First-principles data

Crystal & Case & Functional & Remark & Result \\
\hline
bare AlN(10-10) surface with no adsorbates & band of the C-H stretch of CH3 bonded to N (the 3rd highest in wavenumber of 6 such; one mode per cell) at the reacting site after the step Hf(NMe2)4 → Hf(NMe2)3* + NMe2*, 0.9 nm² supercell & rev-vdW-DF2 & not checked against measurements; the product may have lower forms & IR band intensity per simulation cell (electric field along the surface normal) 0.1 km/mol \\
argutite (GeO$_{2}$) & Ge-site Ta, minimum-energy configuration at every charge state & r2SCAN & not checked against measurements & minimum eigenvalue of the elastic dipole tensor P(q = +1), electron chemical potential at the VBM (positive for a defect that expands the host) 9.8 eV; elastic dipole tensor, middle principal component, q = +1, E$_{F}$ at VBM, positive if the defect expands the lattice 11.2 eV; largest elastic dipole eigenvalue at charge +1, Fermi energy at the valence-band maximum (positive if the lattice expands) 15.0 eV \\
clean C54-TiSi$_{2}$(001) & O atom (bonded to C; O-C 1.14 Å) of intact adsorbed Mo(CO)6, at a coverage of 0.64/nm² & RPBE ΔSCF on r2SCAN+rVV10 geometries & its lab check passed, but had no case like this; the thin slab distorts; the surface is metastable, as it has a lower form; at best metastable, as a reacted form is lower & O 1s binding energy (referenced to the Fermi level, calibrated to one measured line) 532.81 eV \\
gaseous IrOF2 & name: difluorooxoiridium & G0W0@ωB97X-D3(BJ)//ωB97X-D3(BJ) & not checked against measurements & binding energy of occupied level 1, counted from the highest, with levels of like energy grouped 10.7 eV; binding energy of occupied level 2, counted from the highest, with levels of like energy grouped 10.8 eV; binding energy of occupied level 3, counted from the highest, with levels of like energy grouped 11.1 eV; binding energy of occupied level 4, counted from the highest, with levels of like energy grouped 11.2 eV; binding energy of occupied level 5, counted from the highest, with levels of like energy grouped 14.6 eV; binding energy of occupied level 6, counted from the highest, with levels of like energy grouped 15.3 eV \\
amorphous InGaZnO_x (In/Ga/Zn molar ratio 2/1/3) & O atom (bonded to 1 In, 1 Ga and 2 Zn at 1.85 to 2.30 Å), sample 7, generated by quenching, no defect introduced & r2SCAN & such values missed their lab check; a learned potential made the glass & ¹⁷O QCC (C_Q) 1.83 MHz; EFG tensor asymmetry 0.56 \\
(110) MgF$_{2}$ surface & ligand transfer F* + SiBr4 → Br* + SiFBr3, which hands Br to a top Mg atom (originally bonded to 5 F), surface unit cell of 1.58 nm² & ωB97M-V//r2SCAN+rVV10 & not checked against measurements & adsorption energy before reaction (negative if bound) -0.76 eV; E(adsorbed products) − E(separated reactants) -0.64 eV \\
Si$_{2}$N$_{2}$O & recoiling O atom, sinoite structure, axes c < b < a, PKA bonded to 2 Si, 200-atom supercell, 0 K, recoil about 3° off [010] and 74° from the nearest bond direction, impact parameter 1.6 Å to the Si atom 0.4 Å ahead, single trajectory at 18.8 eV PKA energy & PBEsol on r2SCAN geometries & not checked against measurements & trajectory's peak potential energy above that of the defect-free crystal 13.60 eV \\
reaction SiH* → H* + Si* on Si-terminated Mo3Si(110) precovered with 5.9 O per nm² & 1.35 nm² surface supercell & harmonic transition-state theory on optB88-vdW//rev-vdW-DF2 & the same calculation in rev-vdW-DF2 missed its lab check on clean surfaces' barriers; the layer rearranges into a higher form than its reference, and a lower one may exist & decadic logarithm of the forward rate coefficient in s⁻¹ at 200 °C 7.9; decadic logarithm of the forward rate coefficient in s⁻¹ at 300 °C 8.8; decadic logarithm of the forward rate coefficient in s⁻¹ at 400 °C 9.4; log10(k$_{rev}$/s⁻¹) at 300 °C, per site at unit coverages 9.8 \\